YCoC in Pmmm by r2SCAN => shear modulus 66 GPa, Young's modulus 170 GPa
ordered RuGe0.5Si0.5 in P21 by r2SCAN => shear modulus 101 GPa, Young's modulus 259 GPa
HfSeS2 in P21/m by r²SCAN+rVV10 => shear modulus 28 GPa, Young's modulus 70 GPa
InAlN2 in I-42d by r2SCAN => shear modulus 89 GPa, Young's modulus 228 GPa